DFT results

DFT-r2SCAN gives BaCu3In2 (space group Cmcm) an unscreened Drude plasma frequency ħω_p of 3.64 eV, a smallest eigenvalue of the unscreened plasma frequency tensor of 2.91 eV, a lowest plasmon energy of 10.52 eV, a Q_LSP (−ε′/ε″) at 633 nm of 0.45, a solar absorptance of an opaque sample of 35 % and a fraction of daylight transmitted by a 10-nm-thick film of 26 %.

r²SCAN+rVV10 gives Sr4La2Bi3O2 (space group I4/mmm) an unscreened Drude plasma frequency ħω_p of 2.03 eV, a smallest eigenvalue of the unscreened plasma frequency tensor of 0.19 eV, a lowest plasmon energy of 0.85 eV, a width of the transparent region above the plasmon frequency of 0.12 eV, a solar absorptance of an opaque sample of 70 % and a fraction of daylight transmitted by a 10-nm-thick film of 45 %.

DFT-r2SCAN gives ScRu3Ga2 (space group Cmmm) an unscreened Drude plasma frequency ħω_p of 4.56 eV, a smallest eigenvalue of the unscreened plasma frequency tensor of 3.84 eV, a lowest plasmon energy of 12.93 eV, a solar absorptance of an opaque sample of 46 %, a fraction of daylight transmitted by a 10-nm-thick film of 31 % and a hyperbolic window width of 0.00 eV.

DFT-r2SCAN predicts that Ba2Pd2Al3 (space group C2/m) has an unscreened Drude plasma frequency ħω_p of 3.65 eV, a smallest eigenvalue of the unscreened plasma frequency tensor of 2.66 eV, a lowest plasmon energy of 10.48 eV, a Q_LSP (−ε′/ε″) at 633 nm of 0.28, a solar absorptance of an opaque sample of 44 % and a fraction of daylight transmitted by a 10-nm-thick film of 37 %.

DFT-r2SCAN predicts that Fe5Si3 (space group P63/mcm) has an unscreened Drude plasma frequency ħω_p of 1.64 eV, a solar absorptance of an opaque sample of 48 %, a fraction of daylight transmitted by a 10-nm-thick film of 25 % and a mean ε2 over 800–2500 nm (interband only, no Drude term) of 32.

DFT-r2SCAN gives Ag3Zn4 (space group I4/mmm) an unscreened Drude plasma frequency ħω_p of 8.88 eV, a smallest eigenvalue of the unscreened plasma frequency tensor of 8.81 eV, a lowest plasmon energy of 9.43 eV, a Q_LSP (−ε′/ε″) at 633 nm of 0.75, a solar absorptance of an opaque sample of 20 % and a fraction of daylight transmitted by a 10-nm-thick film of 23 %.

DFT-r2SCAN gives CaMg2Pd9 (space group P4/mmm) an unscreened Drude plasma frequency ħω_p of 4.81 eV, a smallest eigenvalue of the unscreened plasma frequency tensor of 4.34 eV, a lowest plasmon energy of 8.04 eV, a Q_LSP (−ε′/ε″) at 633 nm of 0.20, a solar absorptance of an opaque sample of 36 % and a fraction of daylight transmitted by a 10-nm-thick film of 27 %.

DFT-r2SCAN gives La2AgGa10 (space group I4/mmm) an unscreened Drude plasma frequency ħω_p of 4.49 eV, a smallest eigenvalue of the unscreened plasma frequency tensor of 1.96 eV, a lowest plasmon energy of 13.39 eV, a Q_LSP (−ε′/ε″) at 633 nm of 0.18, a solar absorptance of an opaque sample of 34 % and a fraction of daylight transmitted by a 10-nm-thick film of 15 %.

DFT-r2SCAN predicts that Ti2IrGa (space group Cmmm) has an unscreened Drude plasma frequency ħω_p of 4.35 eV, a smallest eigenvalue of the unscreened plasma frequency tensor of 3.37 eV, a lowest plasmon energy of 16.61 eV, a solar absorptance of an opaque sample of 42 %, a fraction of daylight transmitted by a 10-nm-thick film of 20 % and a hyperbolic window width of 0.00 eV.

DFT-r2SCAN predicts that Hf3Ni2PdAl3 (space group P-62m) has an unscreened Drude plasma frequency ħω_p of 2.98 eV, a smallest eigenvalue of the unscreened plasma frequency tensor of 1.13 eV, a lowest plasmon energy of 16.78 eV, a solar absorptance of an opaque sample of 43 %, a fraction of daylight transmitted by a 10-nm-thick film of 15 % and a hyperbolic window width of 0.33 eV.

DFT-r2SCAN gives Ni7In2GaAs2 (space group C2/m) an unscreened Drude plasma frequency ħω_p of 3.34 eV, a smallest eigenvalue of the unscreened plasma frequency tensor of 2.69 eV, a lowest plasmon energy of 15.08 eV, a Q_LSP (−ε′/ε″) at 633 nm of 0.48, a solar absorptance of an opaque sample of 35 % and a fraction of daylight transmitted by a 10-nm-thick film of 24 %.

DFT-r2SCAN predicts that V2AuGa (space group P4/mmm) has an unscreened Drude plasma frequency ħω_p of 4.13 eV, a smallest eigenvalue of the unscreened plasma frequency tensor of 3.07 eV, a lowest plasmon energy of 14.38 eV, a solar absorptance of an opaque sample of 48 %, a fraction of daylight transmitted by a 10-nm-thick film of 21 % and a hyperbolic window width of 0.00 eV.

DFT-r2SCAN gives Mg4Ir7P6 (space group Im-3m) an unscreened Drude plasma frequency ħω_p of 2.66 eV, a lowest plasmon energy of 22.54 eV, a solar absorptance of an opaque sample of 54 %, a fraction of daylight transmitted by a 10-nm-thick film of 20 % and a mean ε2 over 800–2500 nm (interband only, no Drude term) of 14.

DFT-r2SCAN predicts that MgAu6Ge2 (space group C2/m) has an unscreened Drude plasma frequency ħω_p of 5.75 eV, a smallest eigenvalue of the unscreened plasma frequency tensor of 5.54 eV, a lowest plasmon energy of 10.85 eV, a Q_LSP (−ε′/ε″) at 633 nm of 0.63, a solar absorptance of an opaque sample of 30 % and a fraction of daylight transmitted by a 10-nm-thick film of 24 %.

DFT-r2SCAN predicts that Mn2CoB2 (space group P4/mbm) has an unscreened Drude plasma frequency ħω_p of 3.25 eV, a lowest plasmon energy of 23.52 eV, a solar absorptance of an opaque sample of 43 %, a fraction of daylight transmitted by a 10-nm-thick film of 23 %, a hyperbolic window width of 0.00 eV and a mean ε2 over 800–2500 nm (interband only, no Drude term) of 41.

DFT-r2SCAN predicts that Cu5Zn (space group C2/m) has an unscreened Drude plasma frequency ħω_p of 8.82 eV, a smallest eigenvalue of the unscreened plasma frequency tensor of 8.72 eV, a lowest plasmon energy of 10.50 eV, a Q_LSP (−ε′/ε″) at 633 nm of 2.6, a solar absorptance of an opaque sample of 17 % and a fraction of daylight transmitted by a 10-nm-thick film of 45 %.